Computed values

| Compound | Case | Functional | Remark | Shortest interfacial C-Ru bond, adsorbate C to substrate Ru [Å] |
|---|---|---|---|---|
| CF2 on p(2×2)-O/Ru(0001), 0.25 ML O in hcp hollows | molecular adsorption, coverage 0.99 nm⁻² | vdW-DF2 | at best metastable, as a reacted form is lower in r2SCAN+rVV10 | 2.10 |